RbInZr₂O₆ [I4̄2m], at 2 GPa; HSE06@PBE; calculated E_g (direct): 3.198 eV